| compound | symmetry | case | functional | ¹⁷O A_iso [MHz] | axial component of the ¹⁷O hyperfine tensor, (A∥ − A_iso)/2 [MHz] | ¹⁷O quadrupole coupling constant [MHz] | local spin population from Voronoi analysis [electrons] |
|---|---|---|---|---|---|---|---|
| α-Al2O3 | R-3c | Cl on O's site next to Zr on Al's site, charge +1, spin 1/2, about C1 symmetry, nucleus: O with 3 Al at 1.80 to 1.96 Å and 1 Zr at 2.02 Å, 2.02 Å from the atom with the most spin | DD-PBE0 on HSE06 geometries | -0.09 | -6.12 | 2.28 | 0.060 |